Computed values

CuTaO₃(11-1) (space group C2/m) by r2SCAN+U+rVV10 => E_surf 0.8 J/m²
Y₄Ga₂O₉(10-1) (space group P2₁/c) by r2SCAN meta-GGA => E_surf 0.9 J/m²
RbLa₄InTe₄(113) (space group P2/m) by r2SCAN+rVV10 => E_surf 0.5 J/m²
MgPdIn (space group F-43m), (211) surface by r2SCAN meta-GGA => E_surf 0.9 J/m²
Ir₅Si₄(100) (space group P2₁/m) by r2SCAN meta-GGA => E_surf 2.1 J/m²
Na₂SnSe₂(100) (space group P2/c) by r2SCAN meta-GGA => E_surf 0.1 J/m²
Al₅Sb₃Te₃(110) (space group I2₁2₁2₁) by r2SCAN+rVV10 (remark: may be polar) => E_surf 0.6 J/m²
Co₅Ir₂(20-1) (space group C2/m) by r2SCAN meta-GGA => E_surf 2.4 J/m²
InNbO3 (space group R3m), (10-11) surface by r2SCAN meta-GGA => E_surf 0.4 J/m²
Zr₂Si₃(001) (space group Pmmn) by DFT (PBEsol) => E_surf 1.7 J/m²
C11b niobium disilicide(110) by r2SCAN meta-GGA => E_surf 2.0 J/m²
Ir₅Pd₂(0001) (space group R-3m) by r2SCAN meta-GGA => E_surf 1.5 J/m²